Within harmonic transition-state theory on rev-vdW-DF2, the reaction BH2N(C(CH3)(NCH(CH3)2))(CH(CH3)2)* → BHN(C(CH3)(NCH(CH3)2))(CH(CH3)2)* + H* on Cu(111) (remark: this method missed its lab check on barriers; a lower, chelated state may have been missed) is found to have a base-10 logarithm of the forward reaction rate constant in s⁻¹ at 200 °C of 7.3, a base-10 logarithm of the forward reaction rate constant in s⁻¹ at 300 °C of 8.3 and a base-10 logarithm of the forward reaction rate constant in s⁻¹ at 400 °C of 9.1.
SiHF(ads) → SiF(ads) + H(ads) on HfSi(210) (Si termination, b < c < a setting) was studied in harmonic transition-state theory on r2SCAN+rVV10//rev-vdW-DF2 (remark: the same calculation in rev-vdW-DF2 missed its lab check on barriers), where its base-10 logarithm of the forward reaction rate constant in s⁻¹ at 200 °C equals 7.5, its base-10 logarithm of the forward reaction rate constant in s⁻¹ at 300 °C equals 8.6, its base-10 logarithm of the forward reaction rate constant in s⁻¹ at 400 °C equals 9.3 and its log10(k_rev/s⁻¹) at 300 °C, per site at unit coverages equals 11.9.
Within harmonic transition-state theory on r2SCAN+rVV10//rev-vdW-DF2, the ZrF2–F bond-breaking step ZrF3* → ZrF2* + F* on Al-terminated D023-ZrAl3(110) (remark: the same calculation in rev-vdW-DF2 missed its lab check on barriers) is found to have a base-10 logarithm of the forward reaction rate constant in s⁻¹ at 200 °C of 4.6, a base-10 logarithm of the forward reaction rate constant in s⁻¹ at 300 °C of 6.1, a base-10 logarithm of the forward reaction rate constant in s⁻¹ at 400 °C of 7.1 and a log10(k_rev/s⁻¹) at 300 °C, per site at unit coverages of 5.8.
the reaction Al(C2H5)* → Al* + C2H5* on Al/Cu-terminated θ-CuAl2(101) was studied in harmonic transition-state theory on rev-vdW-DF2 (remark: this method missed its lab check on barriers), where its base-10 logarithm of the forward reaction rate constant in s⁻¹ at 200 °C equals 4.4, its base-10 logarithm of the forward reaction rate constant in s⁻¹ at 300 °C equals 5.7, its base-10 logarithm of the forward reaction rate constant in s⁻¹ at 400 °C equals 6.7 and its log10(k_rev/s⁻¹) at 300 °C, per site at unit coverages equals 6.6.
Within harmonic transition-state theory on rev-vdW-DF2, the reaction SiClN(C(CH3)(NCH(CH3)2))(CH(CH3)2)* → iPr-amd* + SiCl* on Ni/Si-terminated NiSi(010) (axes b < a < c) (iPr-amd: N,N'-diisopropylacetamidinate) (remark: this method missed its lab check on barriers; the surface itself rearranges) is found to have a base-10 logarithm of the forward reaction rate constant in s⁻¹ at 200 °C of 10.5, a base-10 logarithm of the forward reaction rate constant in s⁻¹ at 300 °C of 11.0, a base-10 logarithm of the forward reaction rate constant in s⁻¹ at 400 °C of 11.3 and a log10(k_rev/s⁻¹) at 300 °C, per site at unit coverages of 3.2.
the reaction SiH2Cl2* → SiHCl2* + H* on Si-terminated C54-TiSi2(111) precovered with 5.9 I per nm² (1.36 nm² cell) was studied in harmonic transition-state theory on r2SCAN+rVV10//rev-vdW-DF2 (remark: the same calculation in rev-vdW-DF2 missed its lab check on clean surfaces' barriers; the surface itself rearranges; the layer rearranges into a lower form than its reference; the layer has a lower arrangement that the search missed; counts from the reactant's rearranged layer; the top may be too high, as its layer is in a higher form than the reactant's), where its base-10 logarithm of the forward reaction rate constant in s⁻¹ at 200 °C equals 0.2, its base-10 logarithm of the forward reaction rate constant in s⁻¹ at 300 °C equals 2.2 and its base-10 logarithm of the forward reaction rate constant in s⁻¹ at 400 °C equals 3.6.
Within harmonic transition-state theory on RPBE//rev-vdW-DF2, decomposition of adsorbed Mo(C6H6)(CO)3 to adsorbed Mo(CO)3 and adsorbed C6H6 on Mo(110) with 11.4 preadsorbed H atoms per nm² (surface cell area 1.75 nm²) (remark: the surface itself rearranges; only an estimate, as no saddle converged; may be too fast, as any rise to the separated fragments isn't counted) is found to have a base-10 logarithm of the forward reaction rate constant in s⁻¹ at 200 °C of -30.5, a base-10 logarithm of the forward reaction rate constant in s⁻¹ at 300 °C of -22.7, a base-10 logarithm of the forward reaction rate constant in s⁻¹ at 400 °C of -17.3 and a log10(reaction probability per collision from the gas) at 300 °C, site blocking by the layer ignored of -28.0.
Within harmonic transition-state theory on rev-vdW-DF2, the reaction Ir(CH2CHCHCH2)(Cp)* + O* → Ir(Cp)* + CH2CHCHCH2O* on Ir(211) precovered with 7.7 O per nm² (surface cell area 1.82 nm²) (remark: this method missed its lab check on clean surfaces' barriers; the barrier may be too high, as the path starts above the reactants' lowest state; the barrier may be too low, as DFT didn't follow the whole path; DFT didn't follow the whole path; may be too fast, as any rise to the separated fragments isn't counted) is found to have a common logarithm of the rate constant of the forward reaction in s⁻¹ per site, at 200 °C and unit coverages of -5.7, a common logarithm of the rate constant of the forward reaction in s⁻¹ per site, at 300 °C and unit coverages of -2.2 and a common logarithm of the rate constant of the forward reaction in s⁻¹ per site, at 400 °C and unit coverages of 0.2.
the reaction Rh(cyclo[CCHCHCHCH])(cod)* → Rh(cod)* + cyclo[CCHCHCHCH]* on Rh(211) (cod: 1,5-cyclooctadiene) was studied in harmonic transition-state theory on r2SCAN+rVV10//rev-vdW-DF2 (remark: the same calculation in rev-vdW-DF2 missed its lab check on barriers; an adsorbate's ring lies on the surface, and has nearly left its metal; no saddle, and the path may rise further; the slab's lower magnetic state isn't used), where its base-10 logarithm of the forward reaction rate constant in s⁻¹ at 200 °C equals 7.4, its base-10 logarithm of the forward reaction rate constant in s⁻¹ at 300 °C equals 8.4 and its base-10 logarithm of the forward reaction rate constant in s⁻¹ at 400 °C equals 9.1.
Within harmonic transition-state theory on RPBE//rev-vdW-DF2, AlH2(C5H5)(ads) → AlH(C5H5)(ads) + H(ads) on RuAl(110) with mixed Al/Ru termination (remark: an adsorbate's ring lies on the surface, and has nearly left its metal) is found to have a base-10 logarithm of the forward reaction rate constant in s⁻¹ at 200 °C of 11.7, a base-10 logarithm of the forward reaction rate constant in s⁻¹ at 300 °C of 12.0 and a base-10 logarithm of the forward reaction rate constant in s⁻¹ at 400 °C of 12.2.
Within harmonic transition-state theory on optB88-vdW//rev-vdW-DF2, loss of one H atom from adsorbed CHNH2 to the surface, forming CNH2* and H*, on Al-terminated NiAl(100) (remark: the same calculation in rev-vdW-DF2 missed its lab check on barriers) is found to have a base-10 logarithm of the forward reaction rate constant in s⁻¹ at 200 °C of 0.6, a base-10 logarithm of the forward reaction rate constant in s⁻¹ at 300 °C of 3.0, a base-10 logarithm of the forward reaction rate constant in s⁻¹ at 400 °C of 4.7 and a log10(k_rev/s⁻¹) at 300 °C, per site at unit coverages of 6.6.
Within harmonic transition-state theory on RPBE//rev-vdW-DF2, the reaction AlH(CH3)2* → AlH(CH3)* + CH3* on Al/Sc-terminated Al3Sc(111) precovered with 2.5 (MeCp) per nm² (surface cell area 2.03 nm²) (remark: the surface itself rearranges; the layer rearranges into a higher form than its reference, and a lower one may exist; may include a further rebuilding of the surface) is found to have a base-10 logarithm of the forward reaction rate constant in s⁻¹ at 200 °C of 6.9, a base-10 logarithm of the forward reaction rate constant in s⁻¹ at 300 °C of 7.9 and a base-10 logarithm of the forward reaction rate constant in s⁻¹ at 400 °C of 8.6.
Within harmonic transition-state theory on rev-vdW-DF2, the reaction Ru(MeCp)2* → Ru(cyclo[C(CH2)CHCHCHCH])(MeCp)* + H* on Ru(0001) precovered with 7.5 CO per nm² (1.59 nm² cell) (remark: this method missed its lab check on clean surfaces' barriers; may be too fast, as any rise to the separated fragments isn't counted) is found to have a base-10 logarithm of the forward reaction rate constant in s⁻¹ at 200 °C of 10.2, a base-10 logarithm of the forward reaction rate constant in s⁻¹ at 300 °C of 10.7 and a base-10 logarithm of the forward reaction rate constant in s⁻¹ at 400 °C of 11.0.
Within harmonic transition-state theory on RPBE//rev-vdW-DF2, the reaction Co(EtCp)2* → Co(EtCp)* + (EtCp)* on Si-terminated CoSi2(111) precovered with 5.4 Cl per nm² (surface cell area 1.49 nm²) (remark: includes a transfer of charge that depends on the cell, and is probably overstated; the saddle has no imaginary mode on a rigid slab; DFT didn't follow the whole path; the saddle is mainly another motion than the bond's breaking; may be too fast, as any rise to the separated fragments isn't counted) is found to have a base-10 logarithm of the forward reaction rate constant in s⁻¹ at 200 °C of -25.5, a base-10 logarithm of the forward reaction rate constant in s⁻¹ at 300 °C of -19.0 and a base-10 logarithm of the forward reaction rate constant in s⁻¹ at 400 °C of -14.4.
the reaction Ru(CO)4* → Ru(CO)3* + CO* on Ru/Si-terminated CsCl-type RuSi(110) precovered with 4.1 CO per nm² (surface cell area 0.97 nm²) was studied in harmonic transition-state theory on rev-vdW-DF2 (remark: this method missed its lab check on clean surfaces' barriers; it may split as it lands; the barrier may be too high, as the path starts above the reactants' lowest state; the saddle has no imaginary mode on a rigid slab; may be too fast, as any rise to the separated fragments isn't counted), where its base-10 logarithm of the forward reaction rate constant in s⁻¹ at 200 °C equals 9.1, its base-10 logarithm of the forward reaction rate constant in s⁻¹ at 300 °C equals 9.6 and its base-10 logarithm of the forward reaction rate constant in s⁻¹ at 400 °C equals 10.0.
Within harmonic transition-state theory on r2SCAN+rVV10//rev-vdW-DF2, the reaction SiCl2CH3* → SiClCH3* + Cl* on Si-terminated Mo5Si3(110) (remark: the same calculation in rev-vdW-DF2 missed its lab check on barriers) is found to have a base-10 logarithm of the forward reaction rate constant in s⁻¹ at 200 °C of 9.7, a base-10 logarithm of the forward reaction rate constant in s⁻¹ at 300 °C of 10.3, a base-10 logarithm of the forward reaction rate constant in s⁻¹ at 400 °C of 10.7 and a log10(k_rev/s⁻¹) at 300 °C, per site at unit coverages of 2.9.